[HSE06 hybrid DFT] wurtzite AlN (P63mc, no. 186), defect pair of Ga substituting for Al and Zn substituting for Al, charge 0, spin 1/2, about Cs symmetry, nucleus: N with 2 Al at 1.85 Å, 1 Ga at 1.95 Å and 1 Zn at 1.96 Å, 3.23 Å from the atom with the most spin: principal ¹⁴N hyperfine value (smallest in size) = -0.27 MHz, principal ¹⁴N hyperfine value (middle in size) = -0.35 MHz, principal ¹⁴N hyperfine value (largest in size) = 11.7 MHz, core-polarization part of the isotropic ¹⁴N hyperfine coupling = -3.90 MHz
[HSE06 hybrid DFT] cubic BN (F-43m, no. 216), defect pair of Mg substituting for B and Mg substituting for B, charge 0, spin 1, about C2v symmetry, nucleus: N with 3 B at 1.50 to 1.51 Å and 1 Mg at 1.81 Å, 3.05 Å from the atom with the most spin, mean of 4 alike (remark: probably depends on the cell's size): principal ¹⁴N hyperfine value (smallest in size) = -0.46 MHz, principal ¹⁴N hyperfine value (middle in size) = -0.56 MHz, principal ¹⁴N hyperfine value (largest in size) = 6.30 MHz, core-polarization part of the isotropic ¹⁴N hyperfine coupling = -2.39 MHz
[HSE06 hybrid DFT] wurtzite GaN, defect pair of Cd substituting for Ga and Mg substituting for Ga, charge -1, spin 1/2, about Cs symmetry, nucleus: N with 3 Ga at 1.90 to 1.93 Å and 1 Cd at 2.15 Å, 3.49 Å from the atom with the most spin, mean of 2 alike: principal ¹⁴N hyperfine value (smallest in size) = -0.47 MHz, principal ¹⁴N hyperfine value (middle in size) = -0.51 MHz, principal ¹⁴N hyperfine value (largest in size) = 9.24 MHz, core-polarization part of the isotropic ¹⁴N hyperfine coupling = -3.24 MHz
[HSE06 hybrid DFT] orthorhombic Si2N2O (Cmc21, no. 36), defect pair of Al substituting for Si and Al substituting for Si, charge 0, spin 1, about C1 symmetry, nucleus: N with 2 Si at 1.76 to 1.77 Å and 1 Al at 1.89 Å, 2.91 Å from the atom with the most spin: principal ¹⁴N hyperfine value (smallest in size) = -6.03 MHz, principal ¹⁴N hyperfine value (middle in size) = -6.24 MHz, principal ¹⁴N hyperfine value (largest in size) = 46.2 MHz, core-polarization part of the isotropic ¹⁴N hyperfine coupling = -17.2 MHz